Calculated properties

1. double perovskite cesium silver indium bromide: r2SCAN shear modulus (Hill average) 11.01 GPa, Young's modulus (Hill average) 29.00 GPa, elastic constant C11 41.89 GPa, elastic constant C12 18.73 GPa, elastic constant C44 10.64 GPa
2. ordered Cd0.2Zn0.8Te (I-4m2, #119), under 6 GPa: PBE+D4 volume 27 Å³ per atom
3. Si2TiW (Pmc2_1, #26), ε_biax = +2% in the (001) plane: PET-OMat-S (machine-learned potential) energy relative to the unstrained cell 9.828 meV/atom, mean in-plane stress, positive in tension 5.484 GPa
4. Ni2In3 (P-3m1): PBE lowest optical phonon at the zone centre (negative if imaginary) 104.5 cm⁻¹
5. HfNW (Cm, #8): PET-MAD-S 1.6 (machine-learned potential) (remark: without LO-TO splitting) top optical phonon 650 cm⁻¹
6. Cs2LiYCl6 (P4/mmm), P4/mmm order with 33% unlike pairs: PET-MAD-S 1.6 (machine-learned potential) energy relative to the Fm-3m order 82.50 meV/atom
7. Nb2TiWO8 (Cm), +1.5% uniaxial strain along [001], other dimensions held: PBE density of states within about 0.4 eV of the Fermi level 0.377 states/eV per atom
8. ordered Hf0.75Ti0.25B (Cmmm, #65): r2SCAN (remark: doubtful: it includes the strain energy of another functional's geometry) energy of formation -0.4 eV per atom
9. CrO4Ti (Pmn2_1, #31), applied [010]–[001] shear of +2.25%: HSE06 net moment 0.3 μB per atom
10. LaO6Ti2Y (P-3m1, #164): LDA volume 13 Å³ per atom
11. wurtzite zinc sulfide, ε_biax = +1% in the (0001) plane: PBEsol+D3(BJ) calculated band gap 2.1 eV [measured: unstrained ZnS (2H, P63mc): band gap 3.91 eV (2 K, gap at Gamma)]
12. LiGaGe (P63mc), +2% biaxial strain in the (0001) plane, other dimensions held: PBEsol density of states within about 0.2 eV of the Fermi level 0.107 states/eV per atom, energy relative to the unstrained cell 6.783 meV/atom, mean in-plane stress, positive in tension 3.003 GPa